First-principles data

tetragonal Ag2InAlSe4 [I-4, #82] by HSE06 => calculated band gap 1.6 eV